HSE06@PBE predicts that B2NP in R3m, #160 has a theoretical smallest direct gap of 2.387 eV. GGA-PBEsol gives a (110)-oriented zinc-blende CdS surface in F-43m, #216 (4.2 Å film) a theoretical smallest direct gap of 2.090 eV. Experiment gives bulk CdS (sphalerite, F-43m) a band gap of 2.42 eV (298 K).